crystal, case, functional, remark, result
MoOCl4* → MoCl4* + O* on Mo(110) already carrying 10.7 × 10¹⁴ Si adatoms/cm², 1.12 nm² cell, optB88-vdW//rev-vdW-DF2, the same calculation in rev-vdW-DF2 missed its lab check on clean surfaces' barriers; the surface itself rearranges; an adsorbed state may be short-lived; it may split as it lands; a ligand has nearly left the adsorbed molecule, activation energy from the adsorbed reactant 0.50 eV
H2O* → OH* + H* on Ru(10-15) already carrying 8.9 × 10¹⁴ O adatoms/cm², 1.35 nm² cell, r²SCAN+rVV10//rev-vdW-DF2, "the same calculation in rev-vdW-DF2 missed its lab check on clean surfaces' barriers; the layer rearranges into a higher form than its reference, and a lower one may exist; the search may have missed a lower arrangement of the layer", "activation energy from the adsorbed reactant 1.49 eV; Ea of the reverse step, with the products adsorbed apart as the reference 1.08 eV; transition-state energy relative to the gas-phase reactant 0.41 eV; ΔETS relative to the clean surface (gas-phase reference for both) 0.86 eV"